1. Ti4S5SeTe2 (P3m1), at 2 GPa: PBE+D3(BJ) (remark: doubtful) density of states within about 0.4 eV of the Fermi energy 0.630 states/eV per atom
2. Ni7Ge2Si2 (P3m1, No. 156), pressure: 2 GPa: DFT (PBEsol) density of states within about 0.4 eV of the Fermi energy 0.505 states/eV per atom
3. Al3HgNi12 (P4/mmm, No. 123): DFT (PBE) density of states within about 0.4 eV of the Fermi energy 0.979 states/eV per atom, spin polarisation of the electronic states near the Fermi level -33.91 %, maximum local spin moment 0.322 μB
4. HfTiCN (Pm, No. 6): DFT (PBEsol) density of states within about 0.4 eV of the Fermi energy 0.294 states/eV per atom
5. NbRuN2 (P3m1, No. 156), pressure: 10 GPa: r2SCAN meta-GGA density of states within about 0.4 eV of the Fermi energy 0.566 states/eV per atom
6. Ge3Si5C4 (P3m1), at 3 GPa: GFN1-xTB (tight binding) density of states within about 0.4 eV of the Fermi energy 0.279 states/eV per atom
7. W2MoN3 (P3m1), +2% biaxial strain in the (0001) plane, other dimensions held: r²SCAN+rVV10 density of states within about 0.4 eV of the Fermi energy 0.706 states/eV per atom
8. AgCu2Sn (P3m1): r2SCAN meta-GGA density of states within about 0.4 eV of the Fermi energy 0.240 states/eV per atom
9. Mo3TaS8 (Pmm2, No. 25): r²SCAN+rVV10 (remark: doubtful) density of states within about 0.4 eV of the Fermi energy 0.210 states/eV per atom
10. Co12WNbTa2 (I4/mmm, No. 139): DFT (PBE) density of states within about 0.4 eV of the Fermi energy 0.950 states/eV per atom
11. NbV2TiS8 (Cmm2, No. 35): BLYP density of states within about 0.4 eV of the Fermi energy 0.633 states/eV per atom
12. FeLi3N2 (Ibam, No. 72), under uniaxial strain of +2.4% in the [010] direction: DFT (PBEsol) density of states within about 0.4 eV of the Fermi energy 0.364 states/eV per atom, spin polarisation of the electronic states near the Fermi level -34.47 %, maximum local spin moment 0.706 μB, E(ε) − E(0) 3.089 meV/atom, uniaxial stress (tension positive) 5.487 GPa